When ScZrGe(001) (P4/nmm) (d_slab = 22.5 Å) is calculated with DFT-PBEsol, the surface energy is 1.04 J/m2.
When V7Ru(100) (I4/mmm) (d_slab = 8.4 Å) is calculated with HSE12 (remark: doubtful: it includes the strain energy of another functional's geometry), the surface energy is 2.96 J/m2.
We ran DFT-HSE06 on the (010) surface of MgZn3O4 (P21/m) (6.0 Å film) (remark: doubtful: it includes the strain energy of another functional's geometry) and found that its surface energy is 1.71 J/m2.
We ran DFT-PBEsol on Ru2O5(001) (C2/m) (d_slab = 9.7 Å) and found that its surface energy is 0.78 J/m2.
When ordered In0.25Al0.75As0.75Sb0.25(010) (Cm) (d_slab = 8.3 Å) is calculated with r²SCAN+D3(BJ) (remark: doubtful: it includes the strain energy of another functional's geometry), the surface energy is 0.81 J/m2.
We ran DFT-PBEsol on BaIr2GaSn(100) (P4/nmm) (d_slab = 6.6 Å) and found that its surface energy is 1.08 J/m2.
When the (010) surface of Ir7Rh3 (C2/m) (5.7 Å film) is calculated with DFT-HSE06 (remark: doubtful: it includes the strain energy of another functional's geometry), the surface energy is 3.19 J/m2.
When Rh2Pt3(101) (I4/mmm) (d_slab = 8.1 Å) is calculated with vdW-DF2 (remark: doubtful: it includes the strain energy of another functional's geometry), the surface energy is 1.38 J/m2.
When MgBeSe2(010) (Cm) (d_slab = 3.8 Å) is calculated with r²SCAN+D3(BJ)-ATM, the surface energy is 0.46 J/m2.
We ran DFT-PBEsol on the (010) surface of Ge3O4 (Pbam) (16.7 Å film) and found that its surface energy is 0.37 J/m2.
We ran DFT-PBEsol on MnAg3Se4(100) (I-42m) (d_slab = 11.7 Å) and found that its surface energy is 0.17 J/m2.
We ran MACE-MPA-0 (machine-learned potential) on ordered Sr0.375Ca0.625(11-20) (R-3m) (d_slab = 6.0 Å) and found that its surface energy is 0.38 J/m2.
When ilmenite-type calcium stannate(11-20) (d_slab = 5.5 Å) is calculated with r²SCAN+rVV10, the surface energy is 1.42 J/m2.
We ran DFT-HSE06 on L10 VPt(110) (d_slab = 9.4 Å) (remark: doubtful: it includes the strain energy of another functional's geometry) and found that its surface energy is 3.00 J/m2.
We ran DFT-PBEsol on the (110) surface of LaNb2O6 (C2/m) (14.7 Å film) (remark: doubtful: the reference from which the result counts may be unsound) and found that its surface energy is 0.74 J/m2.
When NiAgBi2(11-20) (P-3m1) (d_slab = 12.9 Å) is calculated with DFT-r2SCAN, the surface energy is 0.67 J/m2.
When SrMg2PtGa(100) (I4mm) (d_slab = 8.7 Å) is calculated with DFT-r2SCAN, the surface energy is 0.92 J/m2.
When the (100) surface of SrGaAlSe4 (P4/nbm) (7.7 Å film) is calculated with DFT-PBEsol, the surface energy is 0.25 J/m2.
We ran DFT (LDA) on CaNiAl(010) (Pbcm) (d_slab = 11.2 Å) (remark: doubtful: it includes the strain energy of another functional's geometry) and found that its surface energy is 1.63 J/m2.
We ran PET-OMAD-S (machine-learned potential) on the (110) surface of La3Ag2Zn (P4/mmm) (5.3 Å film) and found that its surface energy is 0.74 J/m2.
We ran MACE-MPA-0 (machine-learned potential) on ordered Ta0.375Nb0.625(110) (P4/mmm) (d_slab = 11.6 Å) and found that its surface energy is 2.09 J/m2.
We ran DFT-HSE06 on Mn5Co6Si(001) (Immm) (d_slab = 17.8 Å) (remark: doubtful: it includes the strain energy of another functional's geometry) and found that its surface energy is 1.92 J/m2.
When the (10-10) surface of Ca3RhGa3Ge2 (P-62m) (11.9 Å film) is calculated with BEEF-vdW (remark: doubtful: it includes the strain energy of another functional's geometry), the surface energy is 0.84 J/m2.
We ran DFT-r2SCAN on the (11-20) surface of HgZnS2 (R3m) (5.9 Å film) and found that its surface energy is 0.35 J/m2.